{"formula": "CaNiIn4", "sg": "Cmcm", "case": "(110) surface, 12.7 Å film", "xc": "r2SCAN+rVV10", "density of states within about 0.2 eV of the Fermi energy [states/eV per atom]": 0.446}
{"formula": "RuAl2", "sg": "Fddd", "case": "(010) surface, 8.0 Å film", "xc": "DFT (LDA)", "E_vac − EF [eV]": 5.0}